BaSe2Tl2 (space group R-3m, No. 166) by r2SCAN shifted to the HSE06 gap + spin-orbit coupling -> theoretical blueshift of the absorption onset from the bandgap 0.28 eV, direct absorption onset at α = 10 μm⁻¹ 2.49 eV, coefficient of direct absorption for 589 nm light 1.1 per μm, η_max of an ideal 0.5 μm thick solar cell (direct transitions only) 20.5 %
CuPt-ordered AlAs2Ga by r2SCAN shifted to the HSE06 gap -> theoretical blueshift of the absorption onset from the bandgap 0.06 eV, direct absorption onset at α = 10 μm⁻¹ 3.02 eV, coefficient of direct absorption for 589 nm light 2.7 per μm, η_max of an ideal 0.5 μm thick solar cell (direct transitions only) 25.4 %
K2NaVI6 (space group R-3) by r2SCAN+U+rVV10 shifted to the HSE06 gap -> theoretical blueshift of the absorption onset from the bandgap 0.07 eV, direct absorption onset at α = 10 μm⁻¹ 3.20 eV, coefficient of direct absorption for 589 nm light 6.8 per μm, η_max of an ideal 0.5 μm thick solar cell (direct transitions only) 24.6 %
As2La2MnO2Zn (space group P-4m2, No. 115) by r2SCAN shifted to the HSE06 gap -> theoretical blueshift of the absorption onset from the bandgap 0.13 eV, direct absorption onset at α = 10 μm⁻¹ 2.45 eV, coefficient of direct absorption for 589 nm light 1.4 per μm, η_max of an ideal 0.5 μm thick solar cell (direct transitions only) 18.4 %
Ba2Ca2BiAsO (space group I4mm) by r2SCAN shifted to the HSE06 gap + spin-orbit coupling -> theoretical blueshift of the absorption onset from the bandgap 0.03 eV, direct absorption onset at α = 10 μm⁻¹ 2.21 eV, coefficient of direct absorption for 589 nm light 7.1 per μm, η_max of an ideal 0.5 μm thick solar cell (direct transitions only) 11.6 %
Ga2P2Sr (space group P2/m, No. 10) by r2SCAN shifted to the HSE06 gap -> theoretical blueshift of the absorption onset from the bandgap 0.78 eV, direct absorption onset at α = 10 μm⁻¹ 2.54 eV, coefficient of direct absorption for 589 nm light 2.9 per μm, η_max of an ideal 0.5 μm thick solar cell (direct transitions only) 15.4 %
C15H16INO (space group P-1, No. 2) by r2SCAN+rVV10 shifted to the HSE06 gap -> theoretical blueshift of the absorption onset from the bandgap 0.07 eV, direct absorption onset at α = 10 μm⁻¹ 2.57 eV, coefficient of direct absorption for 589 nm light 0.00 per μm, η_max of an ideal 0.5 μm thick solar cell (direct transitions only) 12.2 %
Ba2BrP7 (space group P21/m, No. 11) by r2SCAN+rVV10 shifted to the HSE06 gap -> theoretical blueshift of the absorption onset from the bandgap 0.48 eV, direct absorption onset at α = 10 μm⁻¹ 2.88 eV, coefficient of direct absorption for 589 nm light 0.00 per μm, η_max of an ideal 0.5 μm thick solar cell (direct transitions only) 8.0 %
Na3NiRh3S8 (space group R-3m, No. 166) by r2SCAN shifted to the HSE06 gap -> theoretical blueshift of the absorption onset from the bandgap 0.02 eV, direct absorption onset at α = 10 μm⁻¹ 1.91 eV, coefficient of direct absorption for 589 nm light 18 per μm, η_max of an ideal 0.5 μm thick solar cell (direct transitions only) 32.1 %
orthorhombic BiSbSe3 by r2SCAN+rVV10 shifted to the HSE06 gap -> theoretical blueshift of the absorption onset from the bandgap 0.10 eV, direct absorption onset at α = 10 μm⁻¹ 1.87 eV, coefficient of direct absorption for 589 nm light 21 per μm, η_max of an ideal 0.5 μm thick solar cell (direct transitions only) 29.7 %
β-AsLiSe2 by r2SCAN shifted to the HSE06 gap -> theoretical blueshift of the absorption onset from the bandgap 0.09 eV, direct absorption onset at α = 10 μm⁻¹ 1.74 eV, coefficient of direct absorption for 589 nm light 19 per μm, η_max of an ideal 0.5 μm thick solar cell (direct transitions only) 30.0 %
O6TiWZn2 (space group R3, No. 146) by r2SCAN+U shifted to the HSE06 gap -> theoretical blueshift of the absorption onset from the bandgap 0.32 eV, direct absorption onset at α = 10 μm⁻¹ 1.82 eV, coefficient of direct absorption for 589 nm light 12 per μm, η_max of an ideal 0.5 μm thick solar cell (direct transitions only) 22.3 %
BeKScTe3 (space group Cmcm, No. 63) by r2SCAN+rVV10 shifted to the HSE06 gap -> theoretical blueshift of the absorption onset from the bandgap 0.15 eV, direct absorption onset at α = 10 μm⁻¹ 2.31 eV, coefficient of direct absorption for 589 nm light 4.5 per μm, η_max of an ideal 0.5 μm thick solar cell (direct transitions only) 25.3 %
CeCl2CsTe (space group Cmcm, No. 63) by r2SCAN+rVV10 shifted to the HSE06 gap -> theoretical blueshift of the absorption onset from the bandgap 1.15 eV, direct absorption onset at α = 10 μm⁻¹ 3.70 eV, coefficient of direct absorption for 589 nm light 0.053 per μm, η_max of an ideal 0.5 μm thick solar cell (direct transitions only) 3.7 %
K2Mg3P4Si (space group C222, No. 21) by r2SCAN shifted to the HSE06 gap -> theoretical blueshift of the absorption onset from the bandgap 0.70 eV, direct absorption onset at α = 10 μm⁻¹ 2.87 eV, coefficient of direct absorption for 589 nm light 0.00 per μm, η_max of an ideal 0.5 μm thick solar cell (direct transitions only) 7.1 %
Br5Cs2Rh (space group I4mm, No. 107) by r2SCAN+rVV10 shifted to the HSE06 gap -> theoretical blueshift of the absorption onset from the bandgap 0.10 eV, direct absorption onset at α = 10 μm⁻¹ 3.27 eV, coefficient of direct absorption for 589 nm light 0.71 per μm, η_max of an ideal 0.5 μm thick solar cell (direct transitions only) 16.4 %
MnS4Ti (space group P2/m, No. 10) by r2SCAN+rVV10 shifted to the HSE06 gap -> theoretical blueshift of the absorption onset from the bandgap 0.38 eV, direct absorption onset at α = 10 μm⁻¹ 1.10 eV, coefficient of direct absorption for 589 nm light 32 per μm, η_max of an ideal 0.5 μm thick solar cell (direct transitions only) 12.5 %
SrCdBiH (space group P4/nmm) by r2SCAN shifted to the HSE06 gap -> theoretical blueshift of the absorption onset from the bandgap 0.53 eV, direct absorption onset at α = 10 μm⁻¹ 2.02 eV, coefficient of direct absorption for 589 nm light 13 per μm, η_max of an ideal 0.5 μm thick solar cell (direct transitions only) 18.4 %
Ba2Bi2Ca2Se (space group I4/mmm, No. 139) by r2SCAN+rVV10 shifted to the HSE06 gap -> theoretical blueshift of the absorption onset from the bandgap 0.08 eV, direct absorption onset at α = 10 μm⁻¹ 1.75 eV, coefficient of direct absorption for 589 nm light 25 per μm, η_max of an ideal 0.5 μm thick solar cell (direct transitions only) 27.8 %
F3Mn2O (space group Imma, No. 74) by r2SCAN+U shifted to the HSE06 gap -> theoretical blueshift of the absorption onset from the bandgap 0.08 eV, direct absorption onset at α = 10 μm⁻¹ 1.98 eV, coefficient of direct absorption for 589 nm light 34 per μm, η_max of an ideal 0.5 μm thick solar cell (direct transitions only) 29.7 %
AgInSnTe4 (space group I-4, No. 82) by r2SCAN+rVV10 shifted to the HSE06 gap -> theoretical blueshift of the absorption onset from the bandgap 0.05 eV, direct absorption onset at α = 10 μm⁻¹ 1.93 eV, coefficient of direct absorption for 589 nm light 29 per μm, η_max of an ideal 0.5 μm thick solar cell (direct transitions only) 31.1 %
Rb3NpF6 (space group P21/c) by r2SCAN shifted to the HSE06 gap -> theoretical blueshift of the absorption onset from the bandgap 2.08 eV, direct absorption onset at α = 10 μm⁻¹ 4.81 eV, coefficient of direct absorption for 589 nm light 0.00 per μm, η_max of an ideal 0.5 μm thick solar cell (direct transitions only) 1.3 %
CdO4PbSr (space group P2/m, No. 10) by r2SCAN shifted to the HSE06 gap -> theoretical blueshift of the absorption onset from the bandgap 0.43 eV, direct absorption onset at α = 10 μm⁻¹ 3.11 eV, coefficient of direct absorption for 589 nm light 0.00 per μm, η_max of an ideal 0.5 μm thick solar cell (direct transitions only) 10.2 %
CuFeKSe2 (space group I-4m2, No. 119) by r2SCAN shifted to the HSE06 gap -> theoretical blueshift of the absorption onset from the bandgap 0.30 eV, direct absorption onset at α = 10 μm⁻¹ 2.55 eV, coefficient of direct absorption for 589 nm light 0.00 per μm, η_max of an ideal 0.5 μm thick solar cell (direct transitions only) 11.2 %